Simulation summary

Task: estimate the TASK result for monoclinic C$_{8}$H$_{8}$N$_{2}$O$_{2}$ in No. 15 (pressure: 3 GPa).
Answer: mean electron effective mass 1.70 m_e

Q: What does WC give for tetragonal FeRhPd$_{2}$ in No. 123 (same cell size and shape as FeRhNi$_{2}$)?
A: The theoretical band gap is 0.0 eV.

Q: What does DFT-PBEsol give for monoclinic BaGeAs$_{2}$O$_{8}$ in No. 12 (-0.8% (001) biaxial strain)?
A: The median energy of the optical transitions is 9.536 eV, the energy relative to the unstrained cell is 1.208 meV/atom and the mean in-plane stress, positive in tension is -1.440 GPa.

Q: What does DFT-PBEsol give for monoclinic LiMn$_{3}$O$_{6}$ in No. 12?
A: The volume is 11 Å³/atom.